With DFT-HSE06, we obtain for V3W in P4/mmm a DOS within ~0.2 eV of E_F of 1.053 states/eV per atom and a mean magnitude of the group velocity on the Fermi surface of 5.140 10⁵ m/s.

With DFT-HSE06, we obtain for In3Al2NAs4 in R3m a DOS within ~0.2 eV of E_F of 0.031 states/eV per atom.

Calculations on LaHgS2 in Pmma with N12 yield a DOS within ~0.2 eV of E_F of 0.647 states/eV per atom.

Calculations on WMo2Al in Ama2 with WC yield a DOS within ~0.2 eV of E_F of 0.456 states/eV per atom.

Calculations on Mn5Pb in Cmmm with optB86b-vdW yield a DOS within ~0.2 eV of E_F of 1.024 states/eV per atom, a spin polarisation in the vicinity of the Fermi level of -5.53 % and a max. atomic spin moment m_s of 2.971 μB.

Calculations on VRhZn in P4/nmm (-1% biaxial strain in the (001) plane) with LDA (VWN) (remark: doubtful: the average over energy may be far from the value at the Fermi level itself, and can even change the other way) yield a DOS within ~0.2 eV of E_F of 0.678 states/eV per atom.

With DFT-r2SCAN, we obtain for CaSn2Sb in P4/mmm (-3% biaxial strain in the (001) plane) a DOS within ~0.2 eV of E_F of 0.490 states/eV per atom and a direction-averaged in-plane stress σ_ip (positive for tension) of -1.798 GPa.

Calculations on BaMn2Sn2 in I4/mmm (strained +0.75% in shear between [100] and [001]) with optB86b-vdW yield a DOS within ~0.2 eV of E_F of 0.395 states/eV per atom and a max. atomic spin moment m_s of 3.694 μB.

With PBEsol+SOC, we obtain for TiPtAu in I4mm a DOS within ~0.2 eV of E_F of 0.474 states/eV per atom.

Calculations on ordered Ta2.5Nb0.5Rh in P-4m2 with DFT-PBEsol yield a DOS within ~0.2 eV of E_F of 0.546 states/eV per atom, an arithmetic mean of the Voigt and Reuss shear moduli of 111.3 GPa, a Hill-averaged Young's modulus of 288.8 GPa, an elastic modulus C11 of 469.5 GPa, an elastic modulus C12 of 119.9 GPa and an elastic modulus C13 of 124.0 GPa.

With DFT-r2SCAN, we obtain for Zr3CN2 in P-3m1 (on the lattice of Ti3CN2) a DOS within ~0.2 eV of E_F of 0.239 states/eV per atom, a ħω_p (directional average) of 8.491 eV, an intraband plasma frequency ω_p (E ∥ ab) of 8.427 eV, a ħω_p,c of 8.617 eV, a mean ρ_0 × λ over crystal directions of 7.446 10⁻¹⁶ Ω m² and a product of resistivity and electron mean free path in the ab plane of 7.555 10⁻¹⁶ Ω m².

With DFT-PBEsol, we obtain for TiAg2 in P4/nmm (remark: doubtful) a DOS within ~0.2 eV of E_F of 0.491 states/eV per atom.